HSE06 on r²SCAN geometries predicts that an O atom (bonded to 1 In and 3 Zn; to 3 Zn without the defect; 2.62 Å from the defect) at interstitial H (charge -1; as H on metal; nearest metals Zn at 1.7 Å, In at 2.0 Å, In at 2.6 Å, Zn at 3.0 Å and Ga at 3.1 Å) in a-InGaZnO (In:Ga:Zn = 5:1:6) (remark: such values missed their lab check; a learned potential made the glass; usually not the lowest form at this charge) has a quadrupole coupling C_Q of ¹⁷O of -1.60 MHz.
RPBE//r²SCAN+rVV10 predicts that the reaction Hf* + PEt3(g) → Hf(PEt3)* at a top Hf atom (originally bonded to 4 O and 3 Cl) on surface-chlorinated monoclinic HfO2(-111) (Cl coverage: 9.2 atoms/nm²) (1.31 nm² supercell) (remark: not checked against measurements; a state may be metastable; includes the strain of a crowded layer; may include a rearrangement of the surface) has a reaction energy of the ligand's uptake of -2.13 eV.
optB88-vdW//rev-vdW-DF2 gives AlBrI on the γ-TiAl(110) surface terminated by Al (remark: the same calculation in rev-vdW-DF2 missed its lab check) a formation energy (against Al(s), HBr(g), HI(g) and H2(g)) of -3.79 eV.
harmonic transition-state theory on rev-vdW-DF2 gives the reaction cyclo[CH(O)CH2CH2CHCHCH]* → chd* + O* on Rh(111) (chd: 1,3-cyclohexadiene) (remark: this method missed its lab check on barriers) a log10 of the forward rate constant in s⁻¹ (200 °C) of 6.5, a log10 of the forward rate constant in s⁻¹ (300 °C) of 7.7, a log10 of the forward rate constant in s⁻¹ (400 °C) of 8.6 and a log10 of the backward rate constant in s⁻¹ (300 °C, per site at unit coverages) of 2.9.
HSE06 on r²SCAN geometries gives a Zn atom (bonded to 4 O; to 5 O without the defect; 3.55 Å from the defect) at interstitial H (charge -1; as H on metal; nearest metals Zn at 1.7 Å, In at 1.9 Å, In at 2.9 Å, Zn at 3.1 Å and In at 3.5 Å) in a-InGaZnO (In:Ga:Zn = 5:1:3) (remark: such values missed their lab check; a learned potential made the glass; usually not the lowest form at this charge; includes a lasting rearrangement of the glass) a quadrupole coupling C_Q of ⁶⁷Zn of 34.1 MHz.
harmonic transition-state theory on RPBE//rev-vdW-DF2 gives the reaction Ti(N(CH3)2)2* → Ti(CH3NCH2)(N(CH3)2)* + H* on Si-terminated C49-TiSi2(021) (axes a < c < b) (remark: the barrier may be too low, as DFT didn't follow the whole path) a log10 of the forward rate constant in s⁻¹ (200 °C) of 1.5, a log10 of the forward rate constant in s⁻¹ (300 °C) of 3.2, a log10 of the forward rate constant in s⁻¹ (400 °C) of 4.5 and a log10 of the backward rate constant in s⁻¹ (300 °C, per site at unit coverages) of 3.5.
transition-state theory on rev-vdW-DF2//r²SCAN+rVV10 predicts that the reaction SiH3Cl → SiH3* + Cl* on dried a-SiO2 with strained, exposed Si sites and 1.4 free OH/nm² (1.45 nm² periodic slab, gas held at 10 Pa) (remark: this method missed its lab check on sticking probabilities; one patch of a glass that a learned potential made; the slab has a lower form) has a Arrhenius activation energy of the reaction from the adsorbed state (250 °C) of 0.59 eV, a log10 of the rate constant of the reaction from the adsorbed state in s⁻¹ (250 °C) of 6.3, a log10 of the reverse rate constant in s⁻¹ (250 °C) of -14.7 and a log10 of the reaction probability per collision (250 °C) of -6.5.
r²SCAN ΔSCF gives a Zn atom (neighbours O at 1.96, 1.98, 2.02 and 2.03 Å; nearest metal Zn at 2.67 Å; 3.21 Å from the defect) at interstitial H (charge +1; as a hydroxyl; nearest metals Zn at 2.5 Å, Zn at 2.5 Å, Zn at 2.6 Å, Zn at 2.6 Å and Zn at 2.6 Å) in amorphous In-Zn-O with In:Zn = 1:3 (remark: not checked against measurements; a learned potential made the glass; includes a lasting rearrangement of the glass; without the cell's charged background, about 0.2 eV higher per unit of positive charge) a core-level Zn 2p binding-energy shift (relative to its element's mean in the defect-free film) of -0.13 eV.
a mean-field microkinetic model on rev-vdW-DF2 (worse than guessing on published processes) predicts that thermal ALD of NiAl on Al/Ni-terminated NiAl(110) from Ni(tmeda)Cl2, then AlI3, then H2 (doses: 10 Pa for 2 s then 100 Pa for 10 s then 100 Pa for 10 s, with 5 s purges, tmeda: tetramethylethylenediamine) (remark: this model missed its lab check; the model has no sink for the precursor's carbon, so any that stays limits growth; self-limited growth; the amount may depend on the film's assumed reach) has a net Al growth per cycle (400 °C) of 5.8 atoms/nm² and a net Ni growth per cycle (400 °C) of 7.3 atoms/nm².
r²SCAN+rVV10 predicts that AlEt3 adsorbed on Si(111), with one H on each top Si atom (associative (non-dissociative) adsorption at 0.87 nm⁻²) has a deformation energy of the surface of 0.01 eV, a deformation energy of the adsorbate of 0.04 eV, an interaction energy of the deformed adsorbate and surface of -0.60 eV and a nonlocal dispersion term of the adsorption energy of -0.39 eV.
LC-ωPBE-D3(BJ)/SMD//B3LYP-D4 gives the aqueous cleavage of the Si-N bond of SiF3-NHSiH3 (a cluster model of silicon nitride) by NH2OH (by its O) (associative pathway, 3 additional explicit waters, etchant concentration 1 mol/L) (remark: this method missed its lab check; another path, with a much lower barrier, may be taken instead; ωB97M-V's Si-N barriers are far below those from measured etch rates) a Gibbs energy barrier at 25 °C (largest rise from the reactants or any minimum reached first) of 39.5 kJ/mol and a log10 of the Eyring rate per bond in s⁻¹ (25 °C, 1 mol/L of etchant) of 5.9.
DFT (r2SCAN) predicts that W at the Σ7 (321)/[-111] symmetric tilt GB in bcc Mo (one solute per 0.93 nm² of GB, occupying the Mo site that is most compressed) (remark: this method missed its lab check) has a segregation energy from a substitutional site in bulk Mo (negative if bound) of 0.10 eV.
one-shot HSE06 on r²SCAN+rVV10 orbitals and geometries predicts that a free-standing (111) film of 2 cation layers cut from polar orthorhombic (Pca21) ZrO2 (polar axis c, with 4 H2O taken up on each face per 46 Å² cell) (remark: the same calculation in r2SCAN+rVV10 missed its lab check; includes the effect of the field from its faces' net charge) has an energy change from the bare film (per H2O taken up, negative if favorable) of -0.941 eV.
harmonic transition-state theory on r²SCAN+rVV10//rev-vdW-DF2 predicts that the reaction TiNF* + H* → TiN* + HF* on N/Ti-terminated TiN(100) (remark: the same calculation in rev-vdW-DF2 missed its lab check on barriers; freeing the products takes more than this barrier; a reactant or product has no intact minimum) has a log10 of the forward rate constant in s⁻¹ (200 °C, per site at unit coverages) of -12.1, a log10 of the forward rate constant in s⁻¹ (300 °C, per site at unit coverages) of -7.7 and a log10 of the forward rate constant in s⁻¹ (400 °C, per site at unit coverages) of -4.6.
B2GP-PLYP-D3(BJ)//ωB97X-D3(BJ) gives gaseous InBr3(SMe2) (name: tribromo(dimethyl sulfide)indium) (remark: not checked against measurements) a vertical ionization energy of 10.08 eV, a vertical electron affinity of 0.42 eV, an adiabatic electron affinity of 1.61 eV and an anion vertical detachment energy of 2.65 eV.
rev-vdW-DF2 with HSE06 band edges gives a substitutional Al impurity at the Sr site in cubic SrTiO3 (space group Pm-3m) (μi = μi(pure element) for every species) (remark: not checked against measurements) a formation energy with Fermi level in mid gap of 1.53 eV and a most stable charge with Fermi level in mid gap of 1 e.